According to r2SCAN+rVV10, trigonal LiTiTe2 (No. 164) (remark: the magnetic order is undecided) has a magnetic moment of 0.25 μB/atom. At the r2SCAN+rVV10 level, LaAsSe (P4/nmm) shows a magnetic moment of 0.00 μB/atom. At the r2SCAN level, tetragonal SrPd2P2 (No. 129) shows a magnetic moment of 0.00 μB/atom. At the r2SCAN level, cubic PaAu2Pb (No. 225) shows a magnetic moment of 0.00 μB/atom. According to PBE, tetragonal LiMgHf2Al2 (No. 115) has a magnetic moment of 0.00 μB/atom. At the r2SCAN level, tetragonal BaMgSi (No. 129) shows a magnetic moment of 0.00 μB/atom. At the r2SCAN+rVV10 level, trigonal LiWSbO6 (No. 149) shows a magnetic moment of 0.00 μB/atom. At the r2SCAN level, TlZnP3O9 (P-6c2) shows a magnetic moment of 0.00 μB/atom. According to HSE06, rhombohedral LuInS3 (No. 148) has a magnetic moment of 0.00 μB/atom. According to r2SCAN, trigonal Ir3PtB (No. 164) has a magnetic moment of 0.00 μB/atom. At the PBEsol level, orthorhombic YBiO2Br2 (No. 51) shows a magnetic moment of 0.00 μB/atom. According to r2SCAN, cubic perovskite RbPaO3 has a magnetic moment of 0.00 μB/atom. According to r2SCAN, CaLaSi (P63/mmc) has a magnetic moment of 0.00 μB/atom. At the r2SCAN+rVV10 level, Na2B3N3S (P321) shows a magnetic moment of 0.00 μB/atom. At the r2SCAN+D4 level, YSF (P63mc) shows a magnetic moment of 0.00 μB/atom. At the r2SCAN level, hexagonal NaReN2 (No. 187) shows a magnetic moment of 0.00 μB/atom. At the r2SCAN level, monoclinic Hf4Ge5Te3 (No. 12) shows a magnetic moment of 0.00 μB/atom. According to r2SCAN, rhombohedral Pt3B2 (No. 167) has a magnetic moment of 0.00 μB/atom. According to r2SCAN+rVV10, tetragonal CaZnSe2 (No. 115) has a magnetic moment of 0.00 μB/atom. At the r2SCAN level, tetragonal Y3O4Cl (No. 123) shows a magnetic moment of 0.00 μB/atom. According to r2SCAN+rVV10, monoclinic CsS2 (No. 8) has a magnetic moment of 0.00 μB/atom. At the r2SCAN level, Dy2Pd2Cd (P4/mbm) (remark: 4f moments left out) shows a magnetic moment of 0.00 μB/atom. According to r2SCAN, monoclinic NaMgSbO4 (No. 7) has a magnetic moment of 0.00 μB/atom. At the r2SCAN+rVV10 level, monoclinic MnBrCl (No. 14) shows a magnetic moment of 0.00 μB/atom. At the r2SCAN+rVV10 level, tetragonal Pd2Pb2Ge (No. 139) shows a magnetic moment of 0.00 μB/atom. According to HSE06+D3, orthorhombic SbOF3 (No. 36) has a magnetic moment of 0.00 μB/atom. According to r2SCAN, cubic CoIrZnGa (No. 216) has a magnetic moment of 0.00 μB/atom. According to r2SCAN, Er2RhIrGa4 (Amm2) (remark: 4f moments left out) has a magnetic moment of 0.00 μB/atom. According to r2SCAN+D4, hexagonal tantalum(IV) sulfide (No. 186) has a magnetic moment of 0.00 μB/atom. At the r2SCAN level, rhombohedral LiScS2 (No. 166) shows a magnetic moment of 0.00 μB/atom. According to r2SCAN, Li5AlO4 (Ccc2) has a magnetic moment of 0.00 μB/atom. According to r2SCAN+rVV10, α-tin(II) selenide (No. 62) has a magnetic moment of 0.00 μB/atom.